Computed values

| Compound | Symmetry | System | Functional | Remark | Result |
|---|---|---|---|---|---|
| otherwise H-passivated 4H-SiC(0001) surface with bilayer-high steps | - | reaction AlCl3(g) → AlCl2* + Cl* (dissociative adsorption) at two neighbouring atoms of a step's edge (bare C and bare C), 2.62 nm² surface cell | RPBE//r²SCAN+rVV10 | r2SCAN+rVV10 missed its lab check on barriers; a higher saddle may lie on the way; a spin crossing wasn't calculated; the saddle covers only a later part of the step; the saddle covers only part of the step | reverse barrier 0.05 eV |
| the reaction CH3NH* → CH3N* + H* on Sc/Si-terminated ScSi(010) (axes c < a < b) | - | - | optB88-vdW//rev-vdW-DF2 | not checked against measurements | reaction energy (each species adsorbed separately) 0.40 eV |
| C substituting for Ga near the Si$_3$N$_4$/GaN interfaces on both polar faces | - | depth 5.7 Å in the GaN, Ga-polar (0001) face against Si$_3$N$_4$, interface 1 | TASK | one site in one model; the same calculation in HSE06 missed its lab check | transition level above valence band of GaN (+1/0) 2.71 eV |
| adsorbed H$_2$O + adsorbed Cl → adsorbed HCl + adsorbed OH on Al-terminated Ni$_2$Al$_3$(10$\bar{1}$1) | - | - | rev-vdW-DF2 | not checked against measurements | reaction energy (each species adsorbed separately) 0.69 eV |
| ZrO$_2$($\bar{1}$11) (monoclinic), bare then modified, O ⟶ 2 Cl at 3.0 nm⁻² | - | recoil ejection of Zr from the surface, surface-normal outward recoil, Zr with 4 Zr-O / 2 Zr-Cl bonds to the surface, 2.35 Å below the topmost atom, lateral cell 1.33 nm², 0 K | RPBE on r²SCAN geometries | not checked against measurements; the free atom's calculated spin isn't the real one's | frozen-atom removal energy (to take neutral Zr far away with every atom frozen) 20.45 eV |
| individual Co adatom at the Pd(111) B-step with triangular microfacets | - | - | transition-state theory on PBEsol | the same calculation in r2SCAN+rVV10 missed its lab check on barriers; the adatom is metastable, as it's lower once it enters or rearranges the surface | rate per path of hopping on the terrace (25 °C) 4.9e+09 s⁻¹; rate per path of hopping on the terrace (100 °C) 1.8e+10 s⁻¹; rate per path of hopping on the terrace (250 °C) 7.8e+10 s⁻¹ |
| gaseous Pt(C2Me2)(CO)2⁻ | - | doublet, anion of: (2-butyne)dicarbonylplatinum | ωB97X-D3(BJ) | more diffuse functions might bind the anion more; the ion is at best metastable | Hirshfeld charge on the Pt atom 0.04 e; Hirshfeld charge on the 2-butyne ligand -0.39 e; Hirshfeld charge on each carbonyl ligand -0.33 e; Hirshfeld spin population on the Pt atom 0.26; Hirshfeld spin population on the 2-butyne ligand 0.09; Hirshfeld spin population on each carbonyl ligand 0.33 |
| Pb2ZrTiO6 | R3m | Nb on Pb's site, on the 3a site with 9 O neighbours at a mean 2.77 Å | DFT-HSE06 | a lower state may be missing; less sure for a partly filled d or f shell; the host's gap is unsure | transition level above valence band (+3/+2) 2.43 eV; transition level below conduction band (+3/+2) 1.48 eV |
| monoclinic HfO2 | P21/c | Sc on Hf's site next to interstitial Li, in its lowest form at each charge | DFT-HSE06 | the supercell may bias an open shell's anisotropy; not checked against measurements | slope of the formation energy with tensile biaxial strain in the (001) plane (charge +1, Fermi level at the valence band top) -26 meV/%; slope of the formation energy with tensile strain under uniaxial stress along [100] (charge +1, Fermi level at the valence band top) -11 meV/% |
| wurtzite GaN | P63mc | Ca on Ga's site next to Mg on Ga's site, charge 0, spin 1, about C1 symmetry, nucleus: Ga with 4 N at 1.93 to 1.95 Å, 5.38 Å from the atom with the most spin | DD-PBE0 on HSE06 geometries | - | quadrupole coupling eQVzz/h of ⁶⁹Ga 19.9 MHz; net spin on the atom (in its Voronoi cell) -0.007 electrons |
| second transition state in the aqueous cleavage of the Si-O bond of Si(C(CH3)3)(CH3)2-OSiH3 (a cluster model of a silylated oxide or low-k film) by OH⁻ | - | 3 further explicit waters, etchant at 1 mol/L, associative path; at this point: Si-O breaks | B3LYP-D4/C-PCM | - | Si-O distance (bond to the leaving group) 2.234 Å; magnitude of the imaginary frequency 108 cm-1 |
| wurtzite AlN | - | aluminum-site vacancy neighboring magnesium at the aluminum position, net magnetization 3 μB (q = -1), 2 μB (q = -2) | HISS | the spin is unsure; the pair isn't bound at some charges; such values missed their lab check | vertical emission energy if radiative (electron capture at charge -1) 3.02 eV; vertical photoionization energy (electron release from charge -2) 4.66 eV; vertical emission energy if radiative (hole capture at charge -2) 1.96 eV; vertical photoionization energy (hole release from charge -1) 3.60 eV |